{"compound": "Al6YSi18O2N30", "space_group": "P1", "method": "r²SCAN", "C44 [GPa]": 114, "C55 [GPa]": 115, "C66 [GPa]": 125, "C14 [GPa]": 6.9, "C15 [GPa]": -10.9, "C16 [GPa]": -5.4}
{"compound": "Sn2AlPd9", "space_group": "P4/mmm", "method": "r²SCAN", "C11 [GPa]": 207, "C12 [GPa]": 155, "C13 [GPa]": 152, "C33 [GPa]": 207, "C44 [GPa]": 76.2, "C66 [GPa]": 76.1}